Simulation summary

orthorhombic Co5 Ir1 Sc6 [Cmmm, #65] was studied in r2SCAN+rVV10, where its density of electronic states g(E) within roughly 0.4 eV on either side of the Fermi level equals 0.484 states/eV per atom, its spin polarization P close to the Fermi level equals -12.23 % and its largest atomic spin magnetic moment equals 1.142 μ_B.
Within DFT-PBEsol, a (0 1 0)-oriented surface of orthorhombic C1 Cr1 N2 Ti2 [Immm, #71] (film thickness 8.3 Å) is found to have a WF of 3.74 eV.
orthorhombic O1 Zn1 Zr3 [Cmcm, #63] was studied in SevenNet-0 (machine-learned potential), where its G_VRH equals 48.62 GPa, its VRH Young's modulus equals 135.0 GPa, its Hill-averaged Poisson ratio equals 0.388, its speed of sound (longitudinal, polycrystalline) equals 6.107 km s⁻¹, its vt (polycrystal) equals 2.615 km s⁻¹ and its ΘD (elastic) equals 345.0 K.
Within DFT-r2SCAN, a Se-for-S substitution (Se_{S}) in rocksalt scandium monosulphide (doped with 12.5% selenium) is found to have a lattice parameter along the a axis of 5.246 Å, an average of the 6 shortest interatomic distances from the doping site of 2.761 Å and a change in cell volume per atom of 2.167 %.